Task: estimate the r²SCAN result for the (213) surface of Ta5GeSi2 (I4/mcm) (remark: on (213), with the saddle 0.96 eV below the gas).
Answer: energy barrier for dissociating gaseous H$_{2}$O on the surface (r²SCAN) 0.00 eV

Q: What does HSE06 give for ZrSn2O6 (P-31m)?
A: The theoretical electronic band gap is 5.12 eV.